DFT results

According to PBEsol, gray antimony (Sb) has a wavenumber of the lowest-lying optical phonon at the Brillouin zone centre (negative if imaginary) of 91.91 cm⁻¹.

According to PBEsol, MgZnO2 (R-3m) has a C33 of 318.4 GPa, a C44 of 69.15 GPa, a polycrystalline Poisson's ratio ν (Hill average) of 0.289, a polycrystalline longitudinal elastic wave velocity v<sub>l</sub> of 7.339 km s⁻¹, a polycrystalline shear wave velocity of 3.995 km s⁻¹ and a Debye temperature (elastic) of 625.8 K.